transition-state theory on r²SCAN+rVV10 (no better than guessing on published processes) predicts that the initial uptake of tricarbonyl(trimethylenemethane)ruthenium after the inhibitor (dimethylamino)trimethylsilane (100 Pa; a layer with a one-molecule gap in each cell wherever it stays) on bare Pt(111) versus amorphous SiO2 with 4.1 OH per nm² (precursor at 10 Pa) (remark: this method missed its lab check on sticking probabilities; first steps on ideal surfaces, not a film's selectivity; one patch of a glass that a learned potential made; the reference surface relaxed to a lower form; the slab has a lower form; this approach missed its lab check on selectivity; uptake on Pt(111) may be too high; uptake on SiO2 is rough) has a log10 of the uptake rate on Pt(111) over that on SiO2 (150 °C) of 18.1.